{"formula": "Zr2WMoN4", "sg": "Cm, No. 8", "case": "ε_biax = +0.5% in the (001) plane", "xc": "PBEsol", "mean atomic volume [Å3/atom]": 11.0}